1. AlSb (space group F-43m) doped with C to 1.1×10²¹ cm⁻³ (6.25% substitution of Sb), periodically arranged neutral impurities, cell dimensions from r2SCAN+rVV10 for the undoped crystal, no spin-orbit interaction: TASK on r2SCAN geometries (remark: not checked against measurements) band velocity at the Fermi surface normalized to the undoped band's (corrected for the dopant array's band folding) 0.99, spectral weight of the unfolded band at the Fermi surface 80 %, C character of the band at the Fermi surface 0.6 %, band weight on replaced host atom (undoped, at FS) 5.4 %
2. cubic Mg3CdTe4 [#215], substitutional sodium impurity at the magnesium site, alloy with an ordered atomic arrangement: r2SCAN+rVV10 Bader charge of the Na atom in charge state -1 0.81 e